DFT results

Within LAK on r2SCAN geometries, an H atom (of a hydroxyl; nearest O at 0.995 and 1.79 Å; its O has Zn at 2.07 Å (which has 4 O), In at 2.15 Å (5 O), In at 2.35 Å (6 O)) at an O vacancy holding two H (charge +2; as one H on metal and a hydroxyl; the missing O was bonded to 2 In and 2 Zn; nearest metals Zn at 1.8 Å, In at 2.4 Å, In at 2.4 Å, Zn at 2.8 Å and Zn at 3.6 Å) in amorphous In-Zn oxide (In:Zn = 1:5) (remark: such values missed their lab check, which had only other elements; a learned potential made the glass) is found to have a C_Q (e²qQ/h) of ²H of 0.203 MHz and an EFG asymmetry parameter η of 0.05.
The F_O–F_O complex in alpha-Al2O3 (charge -1, spin 1/2, about C1 symmetry, nucleus: F with 3 Al at 1.83 to 2.11 Å and 1 F at 2.06 Å, part of the defect, 3.01 Å from the atom with the most spin) was studied in PBEsol on HSE06 geometries (remark: this charge is never the stable one; in a test radical the isotropic part was over 25% off the all-electron value), where its Fermi contact hyperfine constant for ¹⁹F equals -2.12 MHz and its ¹⁹F dipolar hyperfine coupling T (A∥ = A_iso + 2T) equals 0.80 MHz.
Within r2SCAN-D4/SMD//B3LYP-D4, the aqueous cleavage of the Si-Ge bond of Si(OH)3-Ge(GeH3)3 (a cluster model of SiGe) by F⁻ (3 further explicit waters, etchant at 1 mol/L, associative path) (remark: this method missed its lab check) is found to have a Gibbs free energy of the product complex relative to the separated reactants at 25 °C of -62.0 kJ/mol.
Within DFT (r2SCAN), an interface-adjacent H interstitial in the SiO2/GaN(1-100) heterostructure (2.9 Å into the amorphous SiO2 from interface 2, bonded to 1 O at charge +1, bonded to 2 Ga at charge -1, Fermi level at the VBM of GaN, against H2 molecules) (remark: one site in one model; its depth differs with its charge; not checked against measurements) is found to have an E_f (q = +1) of -2.01 eV and an E_f (q = -1) of 3.98 eV.
Within PBEsol ΔSCF on r2SCAN+rVV10 geometries, a surface O atom (bonded to 2 Ta, and to Mo of the adsorbate; 2.9 Å below the adsorbate-free surface's top heavy atom) beside intact adsorbed MoO2Cl2 on non-crystalline Ta2O5 carrying 4.7 OH per nm² of surface (adsorbed at a surface density of 0.79 × 10¹⁴ per cm²) (remark: its lab check passed, but had no case like this; one small patch, and a learned potential made the glass; the surface is metastable, as it has a lower form) is found to have an O 1s core-level binding energy (CLBE, from the surface's pre-adsorption vacuum level, aligned to one measured peak) of 535.48 eV and a binding energy offset of the oxygen 1s photoemission peak from the substrate's own peak of 0.13 eV.
The Cr_B defect in monoclinic Al7BN8 (Cm, #8) (ordered phase of the alloy) was studied in hybrid DFT (HSE06) (remark: less sure for a partly filled d or f shell; the carriers may be the host's own; a charge may not be stable; the host's gap may be too narrow; this method missed its lab check), where its (-1/-2) CTL above the VBM equals 4.64 eV and its (-1/-2) CTL below the CBM equals 0.40 eV.
Within DD-PBE0 on HSE06 geometries, the Co_Hf defect in hafnon (HfSiO4) (charge -1, spin 2, about C2v symmetry, nucleus: Si with 4 O at 1.61 to 1.62 Å, 2.79 Å from the atom with the most spin) is found to have a net spin within the atom's Voronoi cell of 0.000 electrons.
Within transition-state theory with Eckart tunneling on ωB97M-V//ωB97X-D3(BJ), the gas-phase abstraction Sc(Me-amd)Cp2 + OH → Sc(CH3NC(CH2)NCH3)Cp2 + H2O (Me-amd: N,N'-dimethylacetamidinate) (remark: not checked against measurements) is found to have a log₁₀ of the rate coefficient in cm³ molecule⁻¹ s⁻¹ at 100 °C in the high-pressure limit of -14.1, a log₁₀ of the rate coefficient in cm³ molecule⁻¹ s⁻¹ at 200 °C in the high-pressure limit of -14.1, a log₁₀ of the rate coefficient in cm³ molecule⁻¹ s⁻¹ at 300 °C in the high-pressure limit of -13.9 and a log₁₀ of the rate coefficient in cm³ molecule⁻¹ s⁻¹ at 400 °C in the high-pressure limit of -13.8.
The reaction Te-O + NH3 → Te-NH2 + H-O of one molecule with one Te-O bond in amorphous TeO2 (at one 2.03 Å bond picked as typical, with the attacked Te bonded to 4 O, and the leaving O to 2 Te at an angle of 123° to the bond) was studied in PBE0-D3(BJ) on r2SCAN+rVV10 geometries (remark: a learned potential made the glass; the attacked bond doesn't fully break; the search may have missed a lower form), where its calculated supercell band gap at Γ in the product state equals 4.40 eV.
Within ωB97X-D3(BJ), the gas-phase protolysis Rh(C2H4)2Cp + PH3 → Rh(C2H4)2(PH2) + CpH is found to have a ΔS of reaction at 1 bar and 298 K of 24.9 J/(mol K) and a vibrational zero-point term in ΔrH of 2.3 kJ/mol.
Si on Y's site in cubic Y2O3 (Ia-3) (on the Y site with 6 O neighbours at a mean 2.28 Å, net spin 1 μB at charge +2 and 0 μB at charge +1) was studied in hybrid DFT (HSE06), where its (+2/+1) CTL above the VBM equals 0.69 eV and its (+2/+1) CTL below the CBM equals 4.96 eV.
the reaction Ru(CH2CHCHCH2)(PhEt)* → Ru(CH2CHCHCH)(PhEt)* + H* on Ru(0001) precovered with 7.5 CO per nm² (1.59 nm² cell, PhEt: ethylbenzene) was studied in r2SCAN+rVV10//rev-vdW-DF2 (remark: the same calculation in rev-vdW-DF2 missed its lab check on clean surfaces' barriers), where its transition-state level on the energy profile, with the gas-phase reactant as zero equals -2.13 eV.
The C_i–Vac_Cu complex in cubic Cu (Fm-3m, #225) was studied in RPBE + defect scattering theory, where its dilute-limit defect resistivity per at.% equals 8.63 μΩ cm per at.%.
A Zn atom (neighbours O at 1.86, 1.91 and 1.94 Å; nearest metal Zn at 2.76 Å; 2.15 Å from the defect) at an O vacancy (charge +2; the missing O was bonded to 3 Zn; nearest metals Zn at 2.1 Å, Zn at 2.7 Å, Zn at 2.7 Å, Ga at 3.2 Å and Zn at 3.3 Å) in amorphous Ga-Zn oxide (Ga:Zn = 1:2) was studied in DFT (r2SCAN) (remark: such values missed their lab check; a learned potential made the glass; includes a lasting rearrangement of the glass), where its ⁶⁷Zn quadrupolar coupling constant C_Q equals 51.3 MHz and its EFG asymmetry parameter η equals 0.31.
a B atom on the Ge dangling-bond site, back-bonded to two Ge and one O, near the HfO2/Ge(001) interface (0.3 Å inside the Ge from interface 2, where its bottom (001) surface meets HfO2) was studied in hybrid DFT (HSE06) (remark: one site in one model), where its net spin moment, q = -2 equals 2 μB, its d(B–Ge), shortest bond of the B atom, q = -2 equals 1.993 Å, its IAO partial charge on B (charge state -2) equals -0.45 e and its largest Hirshfeld-projected spin on any one atom, an B atom, charge state -2 equals 1.01 μB.
An O atom (bonded to 1 In and 2 Ga; 3.23 Å from the defect) at interstitial H (charge -1; as a hydroxyl; nearest metals In at 2.6 Å, In at 2.6 Å, In at 2.6 Å, Ga at 2.8 Å and In at 2.9 Å) in amorphous In-Ga oxide (In:Ga = 2:1) was studied in DFT (r2SCAN) (remark: such values missed their lab check; a learned potential made the glass; it may ionize in a larger cell; metals trap two of the electrons, and in HSE06 such forms are almost never as stable as charge +1), where its ¹⁷O QCC (C_Q) equals 4.91 MHz and its EFG asymmetry parameter η equals 0.40.